{"formula": "B2 HfCo(110) surface", "sg": "Pm-3m, cubic", "case": "film 11.0 angstroms in thickness", "xc": "PBE", "remark": "not the ground state; doubtful", "work function [eV]": 4.04}
{"formula": "SnPbSi4C2Ge4", "sg": "Cm", "xc": "PBEsol", "formation energy [eV per atom]": 0.42}
{"formula": "MoAsF", "sg": "R3m, rhombohedral", "xc": "PBE+D3(BJ)", "lattice constant a [Å]": 3.031, "lattice constant c [Å]": 18.05, "density [g/cm³]": 6.586, "mean distance to the nearest neighbour [Å]": 2.306, "mean spacing of the layers [Å]": 6.018}
{"formula": "BeZn3S4", "sg": "R3m, rhombohedral", "xc": "r2SCAN", "lattice constant a [Å]": 3.721, "lattice constant c [Å]": 36.59}